Simulation summary

substitutional Cl at the O site in amorphous InGaZnO4 quenched at 270 K/ps (nearest neighbors of the original O atom: Ga (1.87 Å), Zn (2.03 Å), Zn (2.05 Å), In (2.26 Å)) was studied in r²SCAN (remark: a learned potential made the glass; not checked against measurements; one site in one model; includes a lasting rearrangement of the glass; in a larger cell the conduction band may take its electrons), where its transition level ε(+1/-1) measured down from the CBM equals -0.52 eV.